1. C in Si(001) at −4% strain under I at Δμ = −0.35 eV: DFT (r2SCAN) surface free energy γ$_s$ 0.804 J m-2, mean surface stress τ -0.669 N/m, separation from the nearest phase boundary 0.49 eV, E$_{segr}$ -0.310 eV